First-principles data

transition-state theory on HSE06-D3(BJ)//r2SCAN+rVV10 (no better than guessing on published processes) predicts that the initial uptake of SiH3Cl with no inhibitor on Si(100)-(2×1):Cl with one Cl per dimer atom versus amorphous SiO2 with 4.1 OH nm⁻² (precursor pressure at the surface 10 Pa) (remark: r2SCAN+rVV10 missed its lab check on sticking probabilities; first steps on ideal surfaces, not a film's selectivity; one patch of a glass that a learned potential made; the limits are for a further step that takes 1 s or no time; the slab has a lower form; this approach missed its lab check on selectivity) has a lower bound on log10 of the ratio of the uptake rate on Cl-terminated Si to that on SiO2 at 400 °C of -20.7, a lower bound on log10 of the ratio of the uptake rate on Cl-terminated Si to that on SiO2 at 500 °C of -19.8, a lower bound on log10 of the ratio of the uptake rate on Cl-terminated Si to that on SiO2 at 600 °C of -19.0, an upper limit on the base-10 logarithm of the ratio of precursor uptake rates on chlorine-passivated silicon versus SiO2 at 400 °C of -5.1, an upper limit on the base-10 logarithm of the ratio of precursor uptake rates on chlorine-passivated silicon versus SiO2 at 500 °C of -4.4 and an upper limit on the base-10 logarithm of the ratio of precursor uptake rates on chlorine-passivated silicon versus SiO2 at 600 °C of -3.9.